DFT results

Within DD-r2SCAN, a vacancy of C next to interstitial H in 4H-SiC [P63mc] (on the hexagonal site of C, net spin 0 μB at charge +3 and 1 μB at charge +2, in a metastable form at charge +3) (remark: one charge is never the lowest (negative U); such values missed their lab check) is found to have a structural relaxation energy of the q = +3 state from the atomic positions of the q = +2 state of 0.67 eV and a structural relaxation energy of the q = +2 state from the atomic positions of the q = +3 state of 0.78 eV.
Within DD-r2SCAN, substitutional carbon on the aluminum site (C<sub>Al</sub>) in w-AlN (net spin 0 μB at charge -1 and 1 μB at charge -2, in a metastable form at charge -1) (remark: it has rearranged away from the named sites; one charge is never the lowest (negative U); from an extrapolated curve; such values missed their lab check) is found to have a structural relaxation energy of the q = -2 state from the atomic positions of the q = -1 state of 2.93 eV.
Within HSE, substitutional nitrogen on the oxygen site (N<sub>O</sub>) in rocksalt MgO (net spin 1 μB at charge +2 and 2 μB at charge +1) (remark: one charge is never the lowest (negative U); a lower electronic state was found; such values missed their lab check) is found to have a structural relaxation energy of the q = +1 state from the atomic positions of the q = +2 state of 5.63 eV.
A hydrogen–oxygen defect pair (H<sub>i</sub>–O<sub>N</sub>) in wurtzite GaN (net spin 0 μB at charge +2 and 1 μB at charge +1, in a metastable form at charge +2) was studied in r²SCAN (remark: one charge is never the lowest (negative U); the pair isn't bound at some charges; from an extrapolated curve; such values missed their lab check), where its structural relaxation energy of the q = +1 state from the atomic positions of the q = +2 state equals 0.94 eV and its Huang–Rhys factor for lattice relaxation after the charge-state change +2 → +1, evaluated in charge state +1 equals 35.
Within HSE, Li on Zn's site next to Sn on Ga's site in InGaZnO4 [P2/m] (with its cations ordered, net spin 1 μB at charge +1 and 0 μB at charge 0) (remark: from an extrapolated curve; such values missed their lab check) is found to have a structural relaxation energy of the q = +1 state from the atomic positions of the q = 0 state of 0.91 eV and a Huang–Rhys factor for lattice relaxation after the charge-state change 0 → +1, evaluated in charge state +1 of 28.
Within r²SCAN, substitutional nitrogen on the oxygen site (N<sub>O</sub>) in hafnium oxide (HfO<sub>2</sub>) [No. 29] (on the O site with 4 Hf neighbours at a mean 2.18 Å, net spin 0 μB at charge +5 and 1 μB at charge +4, in a metastable form at charge +4) (remark: it has rearranged away from the named sites; one charge is never the lowest (negative U); an unsure charge correction; a lower structure may be missing; from an extrapolated curve; such values missed their lab check) is found to have a structural relaxation energy of the q = +5 state from the atomic positions of the q = +4 state of 1.22 eV.
Within HSE, substitutional zinc on the indium site (Zn<sub>In</sub>) in c-In<sub>2</sub>O<sub>3</sub> (on the In site with 6 O neighbours at a mean 2.19 Å, net spin 1 μB at charge 0 and 0 μB at charge -1, in a metastable form at charge 0) (remark: the same atoms are lower as another defect; such values missed their lab check) is found to have a structural relaxation energy of the q = 0 state from the atomic positions of the q = -1 state of 0.58 eV, a Huang–Rhys factor for lattice relaxation after the charge-state change -1 → 0, evaluated in charge state 0 of 17, a ħΩ (charge 0, 0/-1 configuration coordinate) of 25 meV, a structural relaxation energy of the q = -1 state from the atomic positions of the q = 0 state of 1.10 eV, a Huang–Rhys factor for lattice relaxation after the charge-state change 0 → -1, evaluated in charge state -1 of 28 and a ħΩ (charge -1, 0/-1 configuration coordinate) of 36 meV.
Within DD-r2SCAN, a vacancy–fluorine defect pair (V<sub>O</sub>–F<sub>O</sub>) in quartz (SiO<sub>2</sub>) [No. 154] (net spin 1 μB at charge 0 and 0 μB at charge -1, in a metastable form at charge 0) (remark: it has rearranged away from the named sites; such values missed their lab check) is found to have a structural relaxation energy of the q = 0 state from the atomic positions of the q = -1 state of 2.81 eV and a structural relaxation energy of the q = -1 state from the atomic positions of the q = 0 state of 3.54 eV.
Within HSE, interstitial oxygen (O<sub>i</sub>) in hexagonal La<sub>2</sub>O<sub>3</sub> [No. 164] (net spin 0 μB at charge 0 and 1 μB at charge -1, in a metastable form at charge -1) (remark: one charge is never the lowest (negative U); from an extrapolated curve; such values missed their lab check) is found to have a structural relaxation energy of the q = -1 state from the atomic positions of the q = 0 state of 0.96 eV and a Huang–Rhys factor for lattice relaxation after the charge-state change 0 → -1, evaluated in charge state -1 of 30.
Substitutional antimony on the zinc site (Sb<sub>Zn</sub>) in zincblende ZnTe (net spin 1 μB at charge +2 and 0 μB at charge +1) was studied in HISS (remark: such values missed their lab check), where its structural relaxation energy of the q = +2 state from the atomic positions of the q = +1 state equals 0.19 eV, its Huang–Rhys factor for lattice relaxation after the charge-state change +1 → +2, evaluated in charge state +2 equals 12, its ħΩ (charge +2, +2/+1 configuration coordinate) equals 15 meV, its structural relaxation energy of the q = +1 state from the atomic positions of the q = +2 state equals 0.22 eV, its Huang–Rhys factor for lattice relaxation after the charge-state change +2 → +1, evaluated in charge state +1 equals 13 and its ħΩ (charge +1, +2/+1 configuration coordinate) equals 16 meV.
Within DD-r2SCAN, a vacancy–gallium defect pair (V<sub>Zn</sub>–Ga<sub>Zn</sub>) in wurtzite ZnO [No. 186] (net spin 2 μB at charge +1 and 1 μB at charge 0) (remark: such values missed their lab check) is found to have a structural relaxation energy of the q = +1 state from the atomic positions of the q = 0 state of 0.77 eV, a Huang–Rhys factor for lattice relaxation after the charge-state change 0 → +1, evaluated in charge state +1 of 25, a ħΩ (charge +1, +1/0 configuration coordinate) of 26 meV, a structural relaxation energy of the q = 0 state from the atomic positions of the q = +1 state of 0.96 eV, a Huang–Rhys factor for lattice relaxation after the charge-state change +1 → 0, evaluated in charge state 0 of 27 and a ħΩ (charge 0, +1/0 configuration coordinate) of 31 meV.
Within r²SCAN, a vacancy of Sc in cubic Sc2O3 [Ia-3] (on the Sc site with 6 O neighbours at a mean 2.12 Å, net spin 1 μB at charge -2 and 0 μB at charge -3) (remark: one charge is never the lowest (negative U); from an extrapolated curve; such values missed their lab check) is found to have a structural relaxation energy of the q = -2 state from the atomic positions of the q = -3 state of 0.68 eV and a Huang–Rhys factor for lattice relaxation after the charge-state change -3 → -2, evaluated in charge state -2 of 13.